Calculated properties

crystal, theory, remark, result
Pn3̄m Cu₂O (110)/Fd3̄m La₂Hf₂O₇ (110) heterojunction, r²SCAN+rVV10 with HSE06 band edges, -, valence band discontinuity ΔE_v (positive if higher in Cu₂O) 2.84 eV; conduction band discontinuity ΔE_c (positive if higher in Cu₂O) -1.11 eV
"P6₃/mmc Hf (0001) on a Fd3̄m C (110) substrate, lattice match 4", r²SCAN+rVV10, -, minimum atom–atom distance between film and substrate 2.11 Å
R3̄m CdCl₂ (0001) on a P3̄m1 Ba₅Ta₄O₁₅ (0001) substrate, r²SCAN+rVV10, -, ideal work of separation (W_sep) 0.251 J/m^2; minimum atom–atom distance between film and substrate 3.31 Å; interfacial dipole 0.178 eV
R-3c LaCuO3(10-14) on Fm-3m ScS(100), r²SCAN+rVV10, -, ideal work of separation (W_sep) 4.86 J/m^2; minimum atom–atom distance between film and substrate 1.85 Å; contact potential difference (CPD) 3.33 eV
Fm3̄m Al (100) on a C2/m Ga₂O₃ (100) substrate, r²SCAN+rVV10, -, minimum atom–atom distance between film and substrate 1.87 Å; interfacial dipole 0.415 eV
"interface of Ga₀.₃₁₂₅In₀.₆₈₇₅As with Al₀.₇₅In₀.₂₅As, (001) orientation, at the in-plane lattice constant of InP", HSE06 + SOC, -, conduction band discontinuity ΔE_c (positive if higher in Al0.75In0.25As) 0.915 eV; valence band discontinuity ΔE_v (positive if higher in Ga0.3125In0.6875As) 0.361 eV; calculated band gap E_g of Ga0.3125In0.6875As 0.477 eV; calculated band gap E_g of Al0.75In0.25As 1.75 eV
monolayer MoSe₂ on a Hf (101̄0) electrode, r²SCAN+rVV10 with HSE06 band edges, "this method failed a lab check: a barrier's change between two contacts, against spectra", φ_Bn 0.726 eV; φ_Bp 1.08 eV
P6₄22 TaSi₂ (0001) on a P6₃/mmc BN (0001) substrate, r²SCAN+rVV10, this method failed a lab check: work of separation, ideal work of separation (W_sep) 0.496 J/m^2